First-principles data

crystal  case  theory  remark  result
gaseous TaF3  name: tantalum trifluoride  G0W0@ωB97X-D3(BJ)//ωB97X-D3(BJ)  not checked against measurements  binding energy of occupied level 1 (counted from the highest, with levels of like energy grouped) 7.9 eV; binding energy of occupied level 2 (counted from the highest, with levels of like energy grouped) 16.0 eV; binding energy of occupied level 3 (counted from the highest, with levels of like energy grouped) 16.4 eV; binding energy of occupied level 4 (counted from the highest, with levels of like energy grouped) 17.5 eV; binding energy of occupied level 5 (counted from the highest, with levels of like energy grouped) 36.5 eV; binding energy of occupied level 6 (counted from the highest, with levels of like energy grouped) 37.4 eV
gaseous Ge(OEt)  name: ethoxogermanium  G0W0@ωB97X-D3(BJ)//ωB97X-D3(BJ)  not checked against measurements  binding energy of occupied level 1 (counted from the highest, with levels of like energy grouped) 6.9 eV; binding energy of occupied level 2 (counted from the highest, with levels of like energy grouped) 10.6 eV; binding energy of occupied level 3 (counted from the highest, with levels of like energy grouped) 10.8 eV; binding energy of occupied level 4 (counted from the highest, with levels of like energy grouped) 10.9 eV; binding energy of occupied level 5 (counted from the highest, with levels of like energy grouped) 12.5 eV; binding energy of occupied level 6 (counted from the highest, with levels of like energy grouped) 12.9 eV
gaseous As(CF3)3  name: tris(trifluoromethyl)arsine  G0W0@ωB97X-D3(BJ)//ωB97X-D3(BJ)  -  binding energy of occupied level 1 (counted from the highest, with levels of like energy grouped) 11.5 eV; binding energy of occupied level 2 (counted from the highest, with levels of like energy grouped) 13.0 eV; binding energy of occupied level 3 (counted from the highest, with levels of like energy grouped) 15.8 eV; binding energy of occupied level 4 (counted from the highest, with levels of like energy grouped) 16.2 eV; binding energy of occupied level 5 (counted from the highest, with levels of like energy grouped) 16.6 eV; binding energy of occupied level 6 (counted from the highest, with levels of like energy grouped) 17.4 eV
gaseous In(NEtMe)2  name: bis(ethylmethylamido)indium  G0W0@ωB97X-D3(BJ)//ωB97X-D3(BJ)  not checked against measurements  binding energy of occupied level 1 (counted from the highest, with levels of like energy grouped) 7.1 eV; binding energy of occupied level 2 (counted from the highest, with levels of like energy grouped) 7.7 eV; binding energy of occupied level 3 (counted from the highest, with levels of like energy grouped) 8.2 eV; binding energy of occupied level 4 (counted from the highest, with levels of like energy grouped) 10.1 eV; binding energy of occupied level 5 (counted from the highest, with levels of like energy grouped) 10.5 eV; binding energy of occupied level 6 (counted from the highest, with levels of like energy grouped) 11.9 eV
gaseous NbF4(NEtMe)  name: (ethylmethylamido)tetrafluoroniobium  G0W0@ωB97X-D3(BJ)//ωB97X-D3(BJ)  not checked against measurements  binding energy of occupied level 1 (counted from the highest, with levels of like energy grouped) 10.3 eV; binding energy of occupied level 2 (counted from the highest, with levels of like energy grouped) 12.8 eV; binding energy of occupied level 3 (counted from the highest, with levels of like energy grouped) 13.6 eV; binding energy of occupied level 4 (counted from the highest, with levels of like energy grouped) 13.7 eV; binding energy of occupied level 5 (counted from the highest, with levels of like energy grouped) 14.1 eV; binding energy of occupied level 6 (counted from the highest, with levels of like energy grouped) 14.3 eV
gaseous Ru(chd)(CO)3  name: tricarbonyl(1,3-cyclohexadiene)ruthenium  G0W0@ωB97X-D3(BJ)//ωB97X-D3(BJ)  not checked against measurements  binding energy of occupied level 1 (counted from the highest, with levels of like energy grouped) 8.1 eV; binding energy of occupied level 2 (counted from the highest, with levels of like energy grouped) 9.0 eV; binding energy of occupied level 3 (counted from the highest, with levels of like energy grouped) 9.0 eV; binding energy of occupied level 4 (counted from the highest, with levels of like energy grouped) 9.3 eV; binding energy of occupied level 5 (counted from the highest, with levels of like energy grouped) 9.6 eV; binding energy of occupied level 6 (counted from the highest, with levels of like energy grouped) 11.3 eV
gaseous ZnH(SiH3)  name: hydrido(silyl)zinc  G0W0@ωB97X-D3(BJ)//ωB97X-D3(BJ)  -  binding energy of occupied level 1 (counted from the highest, with levels of like energy grouped) 9.7 eV
gaseous Pd(allyl)H  name: (allyl)hydridopalladium  G0W0@ωB97X-D3(BJ)//ωB97X-D3(BJ)  not checked against measurements  binding energy of occupied level 1 (counted from the highest, with levels of like energy grouped) 8.3 eV; binding energy of occupied level 2 (counted from the highest, with levels of like energy grouped) 9.2 eV; binding energy of occupied level 3 (counted from the highest, with levels of like energy grouped) 9.6 eV; binding energy of occupied level 4 (counted from the highest, with levels of like energy grouped) 10.3 eV; binding energy of occupied level 5 (counted from the highest, with levels of like energy grouped) 11.5 eV; binding energy of occupied level 6 (counted from the highest, with levels of like energy grouped) 12.3 eV
gaseous AlMe2(hfac)  name: (hexafluoroacetylacetonato)dimethylaluminium  G0W0@ωB97X-D3(BJ)//ωB97X-D3(BJ)  -  binding energy of occupied level 1 (counted from the highest, with levels of like energy grouped) 9.9 eV
gaseous SiH2BrI  name: bromoiodosilane  G0W0@ωB97X-D3(BJ)//ωB97X-D3(BJ)  -  binding energy of occupied level 1 (counted from the highest, with levels of like energy grouped) 10.2 eV; binding energy of occupied level 2 (counted from the highest, with levels of like energy grouped) 11.1 eV; binding energy of occupied level 3 (counted from the highest, with levels of like energy grouped) 12.6 eV; binding energy of occupied level 4 (counted from the highest, with levels of like energy grouped) 13.4 eV; binding energy of occupied level 5 (counted from the highest, with levels of like energy grouped) 13.9 eV; binding energy of occupied level 6 (counted from the highest, with levels of like energy grouped) 18.0 eV
gaseous Ti(C5Me5)  name: (pentamethylcyclopentadienyl)titanium  G0W0@ωB97X-D3(BJ)//ωB97X-D3(BJ)  not checked against measurements; a ground state's spin is unsure  binding energy of occupied level 1 (counted from the highest, with levels of like energy grouped) 5.5 eV; binding energy of occupied level 2 (counted from the highest, with levels of like energy grouped) 6.6 eV; binding energy of occupied level 3 (counted from the highest, with levels of like energy grouped) 7.1 eV; binding energy of occupied level 4 (counted from the highest, with levels of like energy grouped) 8.2 eV; binding energy of occupied level 5 (counted from the highest, with levels of like energy grouped) 11.8 eV; binding energy of occupied level 6 (counted from the highest, with levels of like energy grouped) 11.8 eV
gaseous HfF4(C2H4)  name: (ethylene)tetrafluorohafnium  G0W0@ωB97X-D3(BJ)//ωB97X-D3(BJ)  not checked against measurements  binding energy of occupied level 1 (counted from the highest, with levels of like energy grouped) 11.9 eV; binding energy of occupied level 2 (counted from the highest, with levels of like energy grouped) 14.2 eV; binding energy of occupied level 3 (counted from the highest, with levels of like energy grouped) 14.7 eV; binding energy of occupied level 4 (counted from the highest, with levels of like energy grouped) 14.9 eV; binding energy of occupied level 5 (counted from the highest, with levels of like energy grouped) 15.7 eV; binding energy of occupied level 6 (counted from the highest, with levels of like energy grouped) 16.0 eV